bismuth oxyselenide(001) in No. 15, 11.5 Å thick film by GW (G₀W₀@PBEsol) → calculated Eg (direct) 3.001 eV
Cu2MgSe2, (11-20)-oriented slab, approximately 8 Å thick, indexed in the ordered unit cell, with Te on the outermost Se sites by DFT (LDA) → electron affinity (EA) 4.10 eV
RuMo2Ti2(110) in No. 139, 4.4 Å thick film by DFT (PBEsol) → work function φ 4.47 eV
Ga9Ni2Sr in No. 191, Pb(Ga) (2-fold site), substitution level 1/18 by DFT (PBEsol) → DOS within ~0.4 eV of EF 0.376 states/eV per atom
PbB2Se4 in No. 97, Bi(Se), substitution level 1/16 by DFT (PBEsol) (remark: doubtful: the moment doesn't fit the electron count, so bands are partly filled on this k-mesh) → total spin magnetic moment of the cell 0.806 μ_B, largest on-site spin moment 0.120 μ_B
Ni3Co3V(10-10) in No. 176, 11.4 Å thick film by DFT (r2SCAN) (remark: doubtful) → mean nearest-neighbour (NN) spacing 2.447 Å, film thickness (nucleus to nucleus) 10.79 Å, minimum interatomic distance 2.432 Å
Cu2AlTeSe2 in Cmc21 by HISS → calculated band gap 0.00 eV
AlTaSi, (0001)-oriented slab, thickness ≈ 11 Å by hybrid DFT (HSE06) → DOS within ~0.2 eV of EF 0.276 states/eV per atom
ZrS2 in R-3m, sheet, 4 layers by HSE06+D3 → energy of cleavage 0.24 J m⁻²
Zr2Ti2NbN5 in R3m, neutral Nb-on-Zr antisite (site 1 of 2), 40-atom cell by hybrid DFT (HSE06) (remark: doubtful: the cells may differ in a second way, such as a distortion that only some of them made, so their differences needn't come from the stated change) → DOS within ~0.4 eV of EF 0.306 states/eV per atom
Sn2Au3Sb, (110)-oriented slab, approximately 13 Å thick, indexed in the ordered unit cell, with Si on the outermost Sn sites by DFT (PBEsol) → work function φ 4.90 eV
ordered Hf0.75Ti0.25Al2 in No. 160 by DFT (r2SCAN) → DOS within ~0.4 eV of EF 0.356 states/eV per atom